Simulation summary

amorphous gallium zinc oxide with an atomic Ga:Zn ratio of 1:2, Zn atom (neighbours O at 1.91, 1.93, 2.03 and 2.04 Å; nearest metal Zn at 2.92 Å), defect-free, quenched sample 3 | r2SCAN ΔSCF (remark: not checked against measurements; a learned potential made the glass) | zinc 2p core-level binding energy minus its mean value in the film without defects 0.01 eV
outward hopping of atomic H at the Ru(10-11) facet, the most weakly bound atom of an adsorbed layer of 15.1 H atoms/nm² (10 per cell), with the others left on the surface, from its most stable site up to 2.15 Å deep to that on the surface | rev-vdW-DF2 (remark: not checked against measurements; the saddle leads to a state with another adatom moved) | effective barrier for the overall process, ZPE not included 0.45 eV | ΔZPE‡ 0.05 eV | kinetic prefactor (300 °C) 9.4e+12 s⁻¹